Computed values

Compound & Space group & Case & Functional & Remark & Mean distance from the Si site to its first shell of neighbours [Å] \\
\hline
monoclinic Si4Sb3Br3 & No. 11 & - & rev-vdW-DF2 & - & 2.774 \\
monoclinic NaLiSi2 & No. 15 & - & PBE & - & 2.155 \\
monoclinic Pt4Zn3Si3 & No. 10 & - & PBE & - & 2.725 \\
monoclinic PtNi3Si4 & No. 6 & fixed PtNi3Ge4 cell & PBE & doubtful: the result may have an error that comes from the set-up or the analysis & 2.535 \\